Q: What does r²SCAN ΔSCF on r²SCAN+rVV10 geometries give for a surface O atom (bonded to 2 H and In; donating an H bond to Cl, donating an H bond to O; 0.3 Å above the adsorbate-free surface's top heavy atom) beside intact adsorbed ZrCl4 on non-crystalline InGaZnO4 carrying 6.9 OH per nm² of surface (coverage 0.86 per nm²) (remark: its lab check passed, but had no case like this; one small patch, and a learned potential made the glass; the surface is metastable, as it has a lower form; a bond of the surface opens)?
A: The core-level O 1s binding energy (from the vacuum level of the adsorbate-free surface, calibrated to one measured line) is 537.76 eV, the core-level O 1s binding-energy shift (relative to the substrate's own line) is 3.21 eV, the initial-state part of the O 1s shift (relative to the substrate's own line) is 1.48 eV and the final-state (screening) part of the O 1s shift (relative to the substrate's own line) is 1.73 eV.

Q: What does PBEsol ΔSCF on r²SCAN geometries give for an O atom (bonded to 2 Hf at 1.97 to 2.01 Å with an angle of 140°; 4.3 Å into the monoclinic HfO2(010) from the electrode's outer plane) in a stack of monoclinic HfO2(010) between TiN(001) electrodes (remark: atoms' shifts narrowly missed their lab check; one small model of the interface; the stack has a lower, rebuilt form; the oxide's binding energies are probably too high)?
A: The core-level O 1s binding energy (from the Fermi level, calibrated to one measured line) is 530.88 eV.

Q: What does r²SCAN ΔSCF on HSE06 geometries give for the mean line of the regular O atoms inside the amorphous SiO2 on the channel's lower face in a stack of ZrO2/SiO2 gate stack on Si(001) (remark: one small model of the interface; includes this model's interface dipole)?
A: The core-level O 1s binding energy (from the valence band maximum of Si, calibrated to one measured line) is 532.29 eV.

Q: What does PBEsol ΔSCF on r²SCAN+rVV10 geometries give for a surface O atom (bonded to 2 H and Al; donating an H bond to Br; 0.1 Å below the adsorbate-free surface's top heavy atom) beside reacted HBr (split into Br (with no bond to the surface) and H (on O)) on non-crystalline Al2O3 carrying 7.2 OH per nm² of surface (coverage 0.90 per nm²) (remark: its lab check passed, but had no case like this; one small patch, and a learned potential made the glass; the surface is metastable, as it has a lower form; other products may be lower)?
A: The core-level O 1s binding energy (from the vacuum level of the adsorbate-free surface, calibrated to one measured line) is 539.32 eV and the core-level O 1s binding-energy shift (relative to the substrate's own line) is 3.28 eV.

Q: What does PBEsol ΔSCF on r²SCAN+rVV10 geometries give for a surface O atom (bonded to H and Si, and to Hf of the adsorbate; level with the adsorbate-free surface's top heavy atom) beside the adsorbed product of the step O-HfCl3* + NH3 → O-HfCl2(NH2)* + HCl (earlier: HfCl4 binds at O-H and loses Cl as HCl) on α-cristobalite SiO2(101) with 4.9 single silanols per nm² (coverage 0.61 per nm²) (remark: its lab check passed, but had no case like this; the product may have lower forms)?
A: The core-level O 1s binding energy (from the vacuum level of the adsorbate-free surface, calibrated to one measured line) is 539.45 eV and the core-level O 1s binding-energy shift (relative to the substrate's own line) is 1.51 eV.

Q: What does r²SCAN ΔSCF on r²SCAN+rVV10 geometries give for an O atom (bonded to 2 O, and to Ru of the surface) of intact adsorbed O3 on Ru(0001), with a full layer of H in fcc hollows (coverage 0.99 per nm²) (remark: at best metastable, as a reacted form is lower; a bond of the surface opens)?
A: The core-level O 1s binding energy (from the Fermi level, calibrated to one measured line) is 533.05 eV.

Task: estimate the r²SCAN ΔSCF result for an O atom (bonded to 3 Hf at 2.06 to 2.15 Å; 4.6 Å into the monoclinic HfO2(010) from the electrode's outer plane) in a stack of monoclinic-phase HfO2(010) capacitor with W(110) electrodes and 5.6 excess O atoms per nm² (remark: atoms' shifts narrowly missed their lab check; one small model of the interface; the oxide's binding energies are probably too high).
Answer: core-level O 1s binding energy (from the Fermi level, calibrated to one measured line) 530.81 eV

Q: What does PBEsol ΔSCF on r²SCAN+rVV10 geometries give for a surface O atom (bonded to 3 Zr, and to Hf of the adsorbate; 0.3 Å below the adsorbate-free surface's top heavy atom) beside intact adsorbed HfCp(NMe2)3 on bare monoclinic ZrO2(-111) (coverage 0.75 per nm²) (remark: its lab check passed, but had no case like this)?
A: The core-level O 1s binding energy (from the vacuum level of the adsorbate-free surface, calibrated to one measured line) is 535.13 eV and the core-level O 1s binding-energy shift (relative to the substrate's own line) is -0.21 eV.

Q: What does HSE06 ΔSCF on r²SCAN+rVV10 geometries give for an O atom (bonded to C, and to Ti of the surface) of intact adsorbed HCOOH on clean anatase TiO2(101) (coverage 0.86 per nm²)?
A: The core-level O 1s binding energy (from the vacuum level of the adsorbate-free surface, calibrated to one measured line) is 538.32 eV and the core-level O 1s binding-energy shift (relative to the substrate's own line) is 2.68 eV.

Q: What does HSE06 ΔSCF on r²SCAN+rVV10 geometries give for an O atom (bonded to C, and to Mg of the surface) of intact adsorbed HCOOH on clean MgO(100) slab (coverage 0.71 per nm²) (remark: at best metastable, as a reacted form is lower)?
A: The core-level O 1s binding energy (from the vacuum level of the adsorbate-free surface, calibrated to one measured line) is 534.95 eV and the core-level O 1s binding-energy shift (relative to the substrate's own line) is 1.26 eV.

Q: What does PBEsol ΔSCF on r²SCAN+rVV10 geometries give for a surface O atom (bonded to 3 Hf, and to Si of the adsorbate; 1.1 Å below the adsorbate-free surface's top heavy atom) beside the adsorbed product of the step O-H* + Si2Cl6 → O-Si(SiCl3)Cl2* + HCl (SiCl3 = trichlorosilyl) on hydroxylated monoclinic HfO2(-111) surface (2.3 terminal OH/nm², 2.3 bridging OH/nm²) (coverage 0.76 per nm²) (remark: its lab check passed, but had no case like this; the product may have lower forms)?
A: The core-level O 1s binding energy (from the vacuum level of the adsorbate-free surface, calibrated to one measured line) is 535.90 eV and the core-level O 1s binding-energy shift (relative to the substrate's own line) is 0.55 eV.

Q: What does HSE06 ΔSCF on r²SCAN+rVV10 geometries give for an O atom (in ClMoO2; bonded to Mo, and to Zn of the surface) of the adsorbed product of the step MoO2Cl2 → MoO2Cl* + Cl* on bare wurtzite ZnO(10-10) (coverage 0.75 per nm²) (remark: its lab check passed, but had no case like this; the product may have lower forms; less sure, as electrons probably drifted into a level that the hole pulls down)?
A: The core-level O 1s binding energy (from the vacuum level of the adsorbate-free surface, calibrated to one measured line) is 536.24 eV and the core-level O 1s binding-energy shift (relative to the substrate's own line) is 0.87 eV.

Task: estimate the r²SCAN ΔSCF on r²SCAN+rVV10 geometries result for an O atom (bonded to H and C, and to Al of the surface) of intact adsorbed HCOOH on clean NiAl(110) slab (coverage 1.08 per nm²) (remark: its lab check passed, but had no case like this).
Answer: core-level O 1s binding energy (from the Fermi level, calibrated to one measured line) 532.73 eV

Task: estimate the PBEsol ΔSCF on r²SCAN+rVV10 geometries result for an O atom (in O3Ru; bonded to Ru, and to Ti of the surface; one of 3 alike) of the adsorbed product of the step RuO4 → RuO3* + O* on clean TiN(100) slab (coverage 0.86 per nm²) (remark: its lab check passed, but had no case like this; may be in another magnetic state; the product may have lower forms).
Answer: core-level O 1s binding energy (from the Fermi level, calibrated to one measured line) 529.58 eV

Q: What does PBEsol ΔSCF on r²SCAN+rVV10 geometries give for an O atom (bonded to V) of gaseous triisopropoxooxovanadium (VO(OiPr)3) (isolated molecule) (remark: its lab check passed, but lacked some of these elements)?
A: The core-level O 1s binding energy (from the vacuum level, calibrated to one measured line) is 536.56 eV and the core-level O 1s binding-energy shift (relative to O bonded to 2 H in gaseous H2O) is -3.34 eV.

Q: What does r²SCAN ΔSCF give for an added O atom (bonded to 5 Ta at 2.11 to 2.54 Å; in the electrode's outer plane) at O on N's site (in the electrode's outer plane) in a stack of monoclinic HfO2(001) between TaN(001) electrodes (remark: atoms' shifts narrowly missed their lab check; one small model of the interface; the stack has a lower, rebuilt form; the oxide's binding energies are probably too high)?
A: The core-level O 1s binding energy (from the Fermi level, calibrated to one measured line) is 531.69 eV.

Q: What does r²SCAN ΔSCF on r²SCAN+rVV10 geometries give for an O atom (bonded to 3 W of the surface) of reacted CO2 (split into CO (on W) and O (on W)) on adsorbate-free W(110) (coverage 0.88 per nm²) (remark: its lab check passed, but had no case like this; other products may be lower)?
A: The core-level O 1s binding energy (from the Fermi level, calibrated to one measured line) is 530.58 eV.

Q: What does PBEsol ΔSCF on r²SCAN+rVV10 geometries give for an O atom (bonded to C and Rh; one of 6 alike) of gaseous tris(acetylacetonato)rhodium (Rh(acac)3) (isolated molecule) (remark: its lab check passed, but lacked some of these elements)?
A: The core-level O 1s binding energy (from the vacuum level, calibrated to one measured line) is 536.92 eV and the core-level O 1s binding-energy shift (relative to O bonded to 2 H in gaseous H2O) is -2.98 eV.

Q: What does LAK ΔSCF on r²SCAN geometries give for an O atom (bonded to 3 Al at 1.80 to 2.02 Å and 1 Ti at 2.10 Å; 2.0 Å into the amorphous Al2O3 from the electrode's outer plane) in a stack of TiN(001)–amorphous Al2O3–TiN(001) junction (remark: atoms' shifts narrowly missed their lab check; one small model of the interface; the stack has a lower, rebuilt form; the oxide's binding energies are probably too high)?
A: The core-level O 1s binding energy (from the Fermi level, calibrated to one measured line) is 531.91 eV.

Q: What does r²SCAN ΔSCF on r²SCAN+rVV10 geometries give for a surface O atom (bonded to C of the adsorbate; 1.9 Å above the adsorbate-free surface's top heavy atom) beside reacted CF (split into CO (with O from the slab, on Ir) and F (on Ir)) on p(2×2)-O/Ir(111) (0.25 ML, fcc hollow) (coverage 0.98 per nm²) (remark: its lab check passed, but had no case like this; other products may be lower)?
A: The core-level O 1s binding energy (from the Fermi level, calibrated to one measured line) is 532.00 eV.